Simulation summary

Sn2PtS2Se4 [P3m1], point defect Bi_{S} (next to 3 Pt), 1-in-8 replacement | SevenNet-0 (machine-learned potential) (remark: doubtful: it includes the strain energy of another functional's geometry) | substitution energy: -0.38 eV
Sr2Ca [I4/mmm], (110) surface, 14.5 Å film | r2SCAN | mean distance to the nearest neighbour: 4.022 Å | distance between the film's outermost nuclei: 11.97 Å | shortest distance between two atoms: 3.941 Å
CoO8Cl2 [R-3], atomically thin sheet, 2-layer | rVV10 | electron affinity: 6.56 eV
Cd4Hg2S3Se3 [Pmm2], point defect P_{Se} (site 1 of 3), 1-in-6 replacement | HSE06 (remark: doubtful: it includes the strain energy of another functional's geometry) | substitution energy: 2.65 eV
Hf3Mn2Ag [P4/mmm], (110) surface, 4.4 Å film | r2SCAN | density of states within about 0.2 eV of the Fermi level: 1.010 states/eV per atom | spin polarisation near the Fermi level: -15.55 % | largest spin moment on one atom: 2.716 μB
Co2AgAl4 [R3m], (11-20) facet, film 7.0 angstroms in thickness | PET-OMat-S (machine-learned potential) | surface energy: 1.26 J/m²
Sc8ZrN6 [R-3], neutral point defect Zr_{Sc} (3-fold site), pure-element reservoirs, 30-atom supercell | PBEsol | formation energy: 0.34 eV
HgZn5Se3Te3 [Cm], point defect Cl_{Te} (site 2 of 3), 1-in-9 replacement | r2SCAN (remark: doubtful) | substitution energy: 0.34 eV